rev-vdW-DF2//r2SCAN+rVV10 gives C6H6 adsorbed on methylated amorphous SiO2 with 2.8 Si-CH3/nm² and 1.4 OH/nm² (model of SiOCH) (1.45 nm² of surface per supercell) (remark: not checked against measurements; one patch of a glass that a learned potential made; the slab may have a lower form) an energy of molecular adsorption, with negative values meaning bound of -0.53 eV.